| compound | system | theory | remark | transition level above valence band of Si0.5Ge0.5 (0/-1) [eV] | transition level above valence band of Si0.5Ge0.5 (-1/-2) [eV] |
|---|---|---|---|---|---|
| near-interface Si vacancy, SiO2 on relaxed (001) Si0.5Ge0.5 | 1.8 Å into the Si0.5Ge0.5 from interface 2, at a site bonded to 1 Ge + 1 O + 2 Si | HISS | one site in one model; not converged with the cell's size; the same calculation in HSE06 missed its lab check | 0.41 | 1.03 |